Calculated properties

According to HSE06 on r2SCAN geometries, an O atom (bonded to 2 In and 1 Ga at 1.87 to 2.10 Å) (the higher in coupling of 2 such) in amorphous In-Ga mixed oxide with a molar In-to-Ga ratio of 2:1 (quenched structure 6, no defects) (remark: such values missed their lab check; a learned potential made the glass) has a quadrupole coupling C_Q of ¹⁷O of 4.92 MHz.
At the r2SCAN+rVV10 level, aluminum substituted on the hafnium site at the 180° domain wall on (010) in ferroelectric Pca2_1 HfO2 (tetragonal pattern kept, polar layers in register, -2% biaxial strain across the polar axis, charge -1, defect at (0, 0, 0) of the non-polar parent cell, one defect per 52 Å² of wall, wall moving with O staying in its cation tetrahedron) (remark: not checked against measurements; the wall slides freely from some places; a well on the path isn't counted; uncorrected for its images' field, which can attract the wall) shows a highest overall climb for the wall to pass the defect (easier direction) of 0.382 eV and a highest overall climb for the wall to pass the defect (harder direction) of 0.382 eV.
According to r2SCAN on r2SCAN+rVV10 geometries, an unsupported ultrathin film of rutile-phase TiO2 (P42/mnm) consisting of 6 cation planes parallel to (110) (Y-doped on Ti sites in a 2×1 cell, 2 Y and 1 O vacancy per 38 Å² cell, bare, dopants in the outermost cation layer) (remark: not checked against measurements; includes a lasting rearrangement of the host) has a solution energy (taking up bixbyite Y2O3 and giving off rutile TiO2) of 0.380 eV per Y and a change on doping in the vacuum-level step (face near the dopants minus far face) of -0.59 eV.
At the binary-encounter-Bethe (BEB) theory on G0W0 levels//ωB97X-D3(BJ) level, gaseous WCp2 (name: bis(cyclopentadienyl)tungsten) (remark: not checked against measurements) shows a total electron-impact ionization cross section at 8 eV of 1.35 Å², a total electron-impact ionization cross section at 10 eV of 3.23 Å², a total electron-impact ionization cross section at 12 eV of 5.60 Å², a total electron-impact ionization cross section at 15 eV of 9.61 Å², a total electron-impact ionization cross section at 20 eV of 16.3 Å² and a total electron-impact ionization cross section at 30 eV of 25.5 Å².
At the HSE06 on r2SCAN geometries level, an O atom (bonded to 4 In; 3.30 Å from the defect) at an O vacancy holding one H (charge -1; as H on metal; the missing O was bonded to 2 In and 1 Ga; nearest metals In at 2.0 Å, Ga at 2.2 Å, In at 2.3 Å, In at 3.4 Å and Ga at 3.6 Å) in a-In–Ga–Zn–O with cation ratio In:Ga:Zn = 3:1:1 (remark: such values missed their lab check; a learned potential made the glass; metals trap two of the electrons, and in HSE06 such forms are almost never as stable as charge +1) shows a quadrupole coupling C_Q of ¹⁷O of -2.12 MHz.
At the PBEsol on HSE06 geometries level, the O–B complex (O(As)–B(Ga)) in zinc-blende GaAs (space group F-43m) (charge 0, spin 1/2, about C3v symmetry, nucleus: O with 3 Ga at 1.99 Å, part of the defect, 3.58 Å from the atom with the most spin) (remark: this charge is never the stable one) shows an isotropic ¹⁷O hyperfine coupling a of -69.5 MHz, an axial ¹⁷O hyperfine coupling b (A∥ = a + 2b) of -0.76 MHz, a quadrupole coupling eQVzz/h of ¹⁷O of 7.16 MHz and a net spin on the atom (in its Voronoi cell) of 0.034 electrons.
At the HSE06 level, Sn on Hf's site next to Sr on Hf's site in monoclinic HfO2 (space group P21/c) (charge -1, spin 1/2, about C1 symmetry, nucleus: O with 1 O at 2.12 Å and 3 Hf at 2.14 to 2.19 Å, with the most spin) (remark: this charge is never the stable one) shows a net p spin on the atom (in its PAW sphere) of 0.452 electrons.
At the HSE06 (partly with r2SCAN force constants) + T-matrix and Boltzmann transport level, Cu at an interstitial site (Cu(i)) in cubic diamond (C) (q = -2, S = 1/2, no scattering by free electrons or holes) (remark: the same calculation in r2SCAN missed its lab check on dopants that give free carriers; leaves out scattering by the defect's spin or reorientation; from a small supercell, whose images affect the defect strongly) shows a lattice thermal conductivity at 300 K (1e17 defects/cm³) of 2570 W/(m K), a lattice thermal conductivity at 300 K (1e18 defects/cm³) of 2300 W/(m K), a lattice thermal conductivity at 300 K (1e19 defects/cm³) of 1310 W/(m K) and a lattice thermal conductivity at 300 K (1e20 defects/cm³) of 372 W/(m K).
At the r2SCAN+rVV10 level, Ti at an interstitial site (Ti(i)) in ordered GeSe0.75S0.25 (space group P-1) (ordered alloy) shows a Bader charge of the Ti atom (defect charge +4) of 1.67 e, a Bader charge of the Ti atom (defect charge +3) of 1.55 e, a Bader charge of the Ti atom (defect charge +2) of 1.44 e, a Bader charge of the Ti atom (defect charge 0) of 1.44 e, a Bader charge of the Ti atom (defect charge -1) of 1.50 e and a Bader charge of the Ti atom (defect charge -2) of 1.34 e.
According to PBEsol on HSE06 geometries, the Si–Ca complex (Si(Al)–Ca(Al)) in α-Al2O3 (space group R-3c) (charge +2, spin 1, about C1 symmetry, nucleus: Si with 6 O at 1.80 to 1.84 Å, part of the defect, 5.28 Å from the atom with the most spin) has a net spin on the atom (in its Voronoi cell) of 0.000 electrons.
At the HSE06 ΔSCF level, an added F atom (bonded to 1 Si at 1.66 Å and 2 La at 2.67 to 2.68 Å; at the SiO2/HfO2 interface nearest the channel's upper face) at an O vacancy with added F (charge +1; at the SiO2/HfO2 interface nearest the channel's upper face) in a stack of lanthanum-doped HfO2/SiO2 on (001) silicon (remark: atoms' shifts narrowly missed their lab check; one small model of the interface) shows a core-level F 1s binding energy (from the valence band maximum of Si, calibrated to one measured line) of 687.62 eV.
According to r²SCAN, the recoil ejection of Cl from the surface of chlorine-modified germanium (100) (starting surface: clean, p(2×2) asymmetric dimers, amount added: 1.6 atoms/nm²) (primary knock-on atom Cl in the topmost position, 1 Cl–Ge bond to the slab, directed along the normal toward vacuum, 1.28 nm² cell, 0 K) (remark: this method missed its lab check on differences between elements' cohesive energies) has a frozen-atom removal energy (to take neutral Cl far away with every atom frozen) of 3.61 eV.
At the GGA-PBEsol level, a single Co adatom at a triangular-microfacet step edge (B step) on the (0001) face of Ru shows an energy at the step's foot relative to the terrace of -0.583 eV.
At the HSE06 on r2SCAN geometries level, an O atom (bonded to 4 In; 3.95 Å from the defect) at interstitial H (charge -1; as H on metal; nearest metals Zn at 1.7 Å, In at 1.8 Å, In at 2.8 Å, In at 2.8 Å and Ga at 3.4 Å) in a-In–Ga–Zn–O with cation ratio In:Ga:Zn = 3:1:2 (remark: such values missed their lab check; a learned potential made the glass; usually not the lowest form at this charge) shows a quadrupole coupling C_Q of ¹⁷O of 3.77 MHz.
According to HSE06, Si-site Sc (Sc(Si)) in zinc-blende SiC (ground-state structure at each charge state q) (remark: the spin is unsure; not checked against measurements) has a transition level above the valence band top at a hydrostatic volume change of -1.5% (+1/0) of 0.055 eV, a transition level above the valence band top at a hydrostatic volume change of +1.5% (+1/0) of 0.044 eV and a transition level above the valence band top at +1% strain under uniaxial stress along [110] in the most favourable orientation (+1/0) of 0.012 eV.
At the G0W0@ωB97X-D3(BJ)//ωB97X-D3(BJ) level, gaseous BMe(PH3) (name: methyl(phosphine)boron) (remark: not checked against measurements; a ground state's spin is unsure) shows a binding energy of occupied level 1 (counted from the highest, with levels of like energy grouped) of 6.8 eV, a binding energy of occupied level 2 (counted from the highest, with levels of like energy grouped) of 7.4 eV, a binding energy of occupied level 3 (counted from the highest, with levels of like energy grouped) of 11.9 eV, a binding energy of occupied level 4 (counted from the highest, with levels of like energy grouped) of 12.3 eV, a binding energy of occupied level 5 (counted from the highest, with levels of like energy grouped) of 13.6 eV and a binding energy of occupied level 6 (counted from the highest, with levels of like energy grouped) of 13.9 eV.
At the harmonic transition-state theory on optB88-vdW//rev-vdW-DF2 level, Si2H6* dissociation to SiH3SiH2* and H* on the Ni/Si-terminated NiSi(111) surface at a preadsorbed Cl coverage of 6.9 nm⁻² (surface cell area 1.16 nm²) (remark: the same calculation in rev-vdW-DF2 missed its lab check on clean surfaces' barriers; the layer rearranges into a higher form than its reference, and a lower one may exist; the surface itself rearranges) shows a log10 of the backward rate constant in s⁻¹ (300 °C, per site at unit coverages) of 7.4.
According to r2SCAN+rVV10, initially bare hexagonal La2O3(0001), after adsorbing 7.5 HF per nm² (1.20 nm² cell) (remark: a rebuilt layer, which a real surface needn't reach) has a mean Bader charge (added F bonded to 4 La, with at least one of those over 0.6 Å above it) of -0.83 e and a mean F-La bond length (added F bonded to 4 La, with at least one of those over 0.6 Å above it) of 2.487 Å.
According to PBEsol ΔSCF on r2SCAN+rVV10 geometries, an N atom (in NH2; bonded to 2 H, and to 2 Cu of the surface) of the adsorbed product of the step NH3 → NH2* + H* (NH3 dissociates at a bond to H) on uncovered (111) face of copper (adsorbed at an areal density of 1.14/nm²) (remark: the product may have lower forms) has a core-level N 1s binding energy (from the Fermi level, calibrated to one measured line) of 397.65 eV.
According to r²SCAN, Zn substituting for Ti at the (113) twin boundary in C54 TiSi2 (1.4 solute atoms per nm², with a the shortest axis and c the longest) has a shortest Zn-Si distance of 2.50 Å, a shortest Zn-Ti distance of 3.10 Å, a Bader charge of the Zn solute of 0.12 e and an expansion normal to the boundary, relative to the clean one of 0.03 Å.
At the PBEsol on r2SCAN geometries level, Ge diffusion by exchange with a vacancy in NbB2 (space group P6/mmm) (substitutional on the Nb site, paired with V_Nb) (remark: not checked against measurements; an upper bound; activation energies built on it missed their lab check) shows a migration barrier (within the (001) plane) of 4.66 eV, a upper bound on the migration barrier (in all three dimensions) of 7.47 eV and a top of the highest hop in which the guest moves (above the lowest guest-vacancy pair) of 0.64 eV.
According to r²SCAN, Sc-site Pt (Pt(Sc)) in cubic Sc2O3 (space group Ia-3) (Wyckoff position 24d, coordinated by 6 O at an average distance of 2.12 Å) has a distance from the Pt atom to its nearest neighbour, O (charge -1) of 2.00 Å, a displacement of the Pt atom from the lattice site (charge -1) of 0.23 Å, a distance from the Pt atom to its nearest neighbour, O (charge -3) of 2.00 Å and a displacement of the Pt atom from the lattice site (charge -3) of 1.20 Å.
At the ωB97M-V without VV10//ωB97X-D3(BJ) level, gaseous Sc(tBu)Cl2 (name: (tert-butyl)dichloroscandium) shows a dipole moment of 3.34 D.
At the r2SCAN+rVV10 level, the reaction 1/2 S2(g) → S(surface) on (111) surface of CoSi2, terminated by a Si-Co-Si trilayer and initially bare, after adsorbing 12.8 S per square nanometre (1.10 nm² surface cell) (remark: not checked against measurements; a rebuilt layer, which a real surface needn't reach) shows a mean reaction energy (from zero up to this coverage) of -1.78 eV and a mean reaction energy (from 8.2 per nm² up to this coverage) of -1.14 eV.
According to HSE06, a Ge dangling bond (backed by two Ge and one Si) with added SH near the interface of SiO2 on relaxed Si0.25Ge0.75(001) (d_int = 0.5 Å (in Si0.25Ge0.75, from interface #2)) (remark: one site in one model; its depth differs with its charge) has a net spin moment (charge state 0) of 0.00 μB.
According to PBEsol on r2SCAN+rVV10 geometries, a shorted capacitor of polar (Pca21) Hf0.5Zr0.5O2 (001) on Ti-ended TiN(111) and under RuAl(110) (8 cation planes thick, ordered alloy, rock-salt TiN and CsCl-type RuAl strained to fit the film, abrupt single-domain model, polarization counted from cubic fluorite, polarized away from the top interface) (remark: not checked against measurements; the film became distorted at an interface) has an out-of-plane electric field in the film (negative if it opposes the polarization) of -5.8 MV/cm.
According to a mean-field microkinetic model on RPBE//rev-vdW-DF2 (worse than guessing on published processes), thermal ALD of Ir on Ir(100) from Ir(acac)3, then SiH4 (doses: 10 Pa for 2 s then 100 Pa for 10 s, with 5 s purges, acac: acetylacetonate) (remark: this model missed its lab check; the model has no sink for the precursor's carbon, so any that stays limits growth; saturation is unsure, as dense layers rebuild the surface; no growth of Ir, with solid Si favoured; that may be false, as this functional puts deposition too far uphill) has a net Ir growth per cycle (100 °C) of 0.00 atoms/nm², a net Ir growth per cycle (200 °C) of 0.00 atoms/nm², a net Ir growth per cycle (300 °C) of 0.00 atoms/nm² and a net Ir growth per cycle (400 °C) of 0.00 atoms/nm².
According to rev-vdW-DF2, the band of the O-C stretch of CH3 bonded to O (mixed with the Hf-O stretch of O bonded to C and Hf; the highest in wavenumber of 3 such; one mode per cell) at the reacting site before the step O-Hf(OMe)3* + H2O → O-Hf(OH)(OMe)2* + MeOH (earlier: Hf(OMe)4 monomer binds at O-H and loses OMe as MeOH) on (101) surface of α-cristobalite SiO2 with 4.9 Q³ silanols/nm² (cell area 1.6 nm²) has a mean length of the stretching bonds of 1.405 Å.
At the r2SCAN+rVV10 level, substitutional B on the Ga site at the 180° domain wall lying in the (11-20) plane of wurtzite GaN (armchair-type inversion boundary, defect charge 0, wall area per defect 114 Å²) (remark: not checked against measurements) shows a binding energy to the wall (positive if they attract) of 0.256 eV and a size of its energy difference between the two domains of 0.000 eV.
According to HSE06 on r2SCAN geometries, a recoiling N atom in GaN (space group P6_3mc) (wurtzite, coordinated by 4 Ga, 192-atom supercell at 0 K, recoil direction about 3° from [000-1] and 3° from the direction to a bonded neighbor, impact parameter 0.1 Å with the Ga atom 1.9 Å ahead, single trajectory at a recoil energy of 74 eV) (remark: not checked against measurements) has an energy stored in the relaxed damage of 8.02 eV.
At the HSE06 on r2SCAN geometries level, an O atom (bonded to 3 In and 1 Zn; to 4 In without the defect; 1.46 Å from the defect) at an O vacancy with one H 3.7 Å away (charge +1; as H on metal; the missing O was bonded to 3 In and 1 Zn; the metals nearest to the vacant site are Zn at 1.6 Å, In at 2.1 Å, In at 2.6 Å, Zn at 3.0 Å and In at 3.0 Å) in a-In–Ga–Zn–O with cation ratio In:Ga:Zn = 5:1:3 (remark: such values missed their lab check; a learned potential made the glass; the sign means little, as η is near 1) shows a quadrupole coupling C_Q of ¹⁷O of 3.22 MHz.
According to PBEsol on HSE06 geometries, interstitial O (charge +2; spin moment 2 μB; 0.6 Å into the amorphous Al2O3 from the interface; nearest its centre are O at 0.0 Å, O at 1.2 Å and O at 2.2 Å) in a stack of orthorhombic Hf0.5Zr0.5O2(100) on amorphous Al2O3 (remark: atoms' shifts narrowly missed their lab check; one small model of the interface; the alloy is an ordered stand-in; a lower structure may be missing) has an initial-state O 1s binding-energy shift caused by the defect (one atom 2.7 Å from the defect's centre) of 0.68 eV, an initial-state Al 2p binding-energy shift caused by the defect (one atom 2.8 Å from the defect's centre) of 1.00 eV, an initial-state O 1s binding-energy shift caused by the defect (one atom 2.8 Å from the defect's centre) of 0.51 eV, an initial-state Zr 3d binding-energy shift caused by the defect (one atom 2.9 Å from the defect's centre) of 0.40 eV, an initial-state Al 2p binding-energy shift caused by the defect (one atom 3.0 Å from the defect's centre) of 0.38 eV and an initial-state Hf 4f binding-energy shift caused by the defect (one atom 3.2 Å from the defect's centre) of 0.44 eV.